DFT results

[r2SCAN+U] CaFeMo2O8 (No. 13): volume = 12 Å³/atom
[r²SCAN] HgCdPCl2 (C2/m): volume = 24 Å³/atom
[r2SCANh] BaAgSeF (No. 129): magnetic moment = 0.0 μB/atom
[r²SCAN] HfNi5 (No. 191): volume = 12 Å³/atom
[r²SCAN] MgRuB (No. 70): density = 5.78 g/cm³, energy above competing phases = 21 meV/atom, cohesive energy = 5.01 eV/atom, states at Fermi level = 0.22 per eV per atom
[r2SCAN+rVV10] Pb2NiMoO6 (No. 225): largest atomic moment = 1.65 μB, magnetisation = 0.00 T, lead of parallel spins over the best other order = -33 meV per magnetic atom
[r2SCAN+rVV10] Ba10Tb6O15I8 (No. 47): formation energy = -3.0 eV/atom
[r2SCAN+rVV10] In(TeO3)Cl (No. 14): magnetic moment = 0.0 μB/atom